Computed values

PBE0-D3(BJ) predicts that the gas-phase reaction Mo(OMe)6 → Mo(OMe)5 + OMe has a Mo-O bond length to the leaving ligand in the reactant of 1.905 Å, a Σ(Wiberg-Mayer bond orders) to the leaving ligand of 0.81, a relaxed force constant of the cleaved bond, before cleavage of 280 N/m, a net charge on the dissociating ligand in the undissociated reactant from Bader analysis of -0.50 e and an electronic dissociation energy to frozen fragments of 343 kJ mol⁻¹.